Calculated properties

r²SCAN run on La2GaAl2Ge [P-6m2] finished: density of states within about 0.2 eV of the Fermi level = 0.399 states/eV per atom
GGA-PBEsol run on PdSn4 [Ccce] (remark: doubtful) finished: density of states within about 0.2 eV of the Fermi level = 0.395 states/eV per atom
HSE run on LaPt2Ga2 [P4/nmm] finished: density of states within about 0.2 eV of the Fermi level = 0.508 states/eV per atom
HLE17 run on SrPtGa2Si [I4mm], at 10 GPa finished: density of states within about 0.2 eV of the Fermi level = 0.352 states/eV per atom